Computed values

PBEsol ΔSCF on r2SCAN+rVV10 geometries run on a-InGaZnO4 (6.9 OH/nm²), C atom (bonded to 3 H and Pt; one of 3 alike) of intact adsorbed Pt(MeCp)Me3, surface coverage 0.86 nm⁻² (remark: not checked against measurements; one small patch, and a learned potential made the glass; the surface is metastable, as it has a lower form; partly dissociated, with a bond stretched by over 18%; a bond of the surface opens) finished: core-level C 1s binding-energy shift (relative to C bonded to 3 H and Pt in gaseous Pt(MeCp)Me3) = -0.52 eV
r2SCAN ΔSCF on r2SCAN+rVV10 geometries run on uncovered (110) face of tantalum, C atom (in C3H9Si; bonded to 3 H and Si, and to Ta of the surface; one of 2 alike) of the adsorbed product of the step SiHMe3 → SiMe3* + H*, surface coverage 0.81 nm⁻² (remark: not checked against measurements; the product may have lower forms) finished: core-level C 1s binding-energy shift (relative to C bonded to 3 H and Si in gaseous SiHMe3, after adding the adsorbate-free surface's work function) = -1.14 eV, initial-state part of the C 1s shift (relative to C bonded to 3 H and Si in gaseous SiHMe3, after adding the adsorbate-free surface's work function) = 1.84 eV, final-state (screening) part of the C 1s shift (relative to C bonded to 3 H and Si in gaseous SiHMe3, after adding the adsorbate-free surface's work function) = -2.98 eV
PBEsol ΔSCF on r2SCAN+rVV10 geometries run on Ge(100)-(2×1) slab with one OH at the same end of every dimer in a row and one H at the opposite end, C atom (in C11H24HfN3; bonded to 3 H and N; one of 6 alike) of reacted HfCp(NMe2)3 (turned into C11H24HfN3 (with H from the slab, on O)), surface coverage 0.78 nm⁻² (remark: not checked against measurements; other products may be lower) finished: ΔE_B(C 1s) relative to C bound to one N and 3 H in gaseous (C5H5)Hf[N(CH3)2]3 = -0.70 eV
PBEsol ΔSCF on r2SCAN geometries run on 4H-SiC (P6_3mc, hexagonal), B–As complex (B_Si–As_Si), 4H polytype, charge 0, on the Si site with 4 C at 1.88 to 1.89 Å and the Si site with 4 C at 1.89 to 1.90 Å, atom: C with 1 B at 1.77 Å, 2 Si at 1.90 to 1.91 Å and 1 As at 1.93 Å, 1.8 Å from the defect (remark: such values missed their lab check) finished: carbon 1s core-electron binding energy minus its value at the same site in the defect-free lattice = 0.55 eV, C 1s XPS chemical shift vs. the mean of all carbon sites in the defect-free crystal = 0.57 eV